DFT results

Task: estimate the PBE result for CdHgPCl (space group Pmm2) ((010) biaxial strain, ε∥ = +2.4%, ε⊥ = 0).
Answer: mean distance to the nearest neighbour 2.551 Å, shortest distance from Hg to its first shell of neighbours 2.445 Å and longest distance from Hg to its first shell of neighbours 2.445 Å

Task: estimate the PBEsol result for GdAuAl3 (space group I4mm).
Answer: largest spin moment on one atom 6.797 μB

Task: estimate the AM05 result for SrAu4CTe (space group R3m).
Answer: density of states within about 0.2 eV of the Fermi level 0.536 states/eV per atom

Task: estimate the LAK result for rock-salt gallium(III) arsenide.
Answer: energy of formation 0.09 eV/atom
Experiment gives GaAs (F-43m) a formation enthalpy of -71 kJ/mol (298 K).